When the initial uptake of isopropoxodimethylaluminium after the inhibitor (dimethylamino)trimethylsilane (100 Pa; a full layer wherever it stays) on bare Cu(111) vs. a-SiO2 (4.1 OH/nm²) (precursor pressure at the surface 10 Pa) is calculated with transition-state theory on rev-vdW-DF2//r2SCAN+rVV10 (no better than guessing on published processes) (remark: this method missed its lab check on sticking probabilities; first steps on ideal surfaces, not a film's selectivity; one patch of a glass that a learned potential made; the reference surface relaxed to a lower form; the slab has a lower form; this approach missed its lab check on selectivity; uptake on Cu(111) may be too high; uptake on SiO2 is rough), the lg of the substrate-to-substrate uptake rate ratio, Cu(111) divided by SiO2, T = 150 °C is 12.2.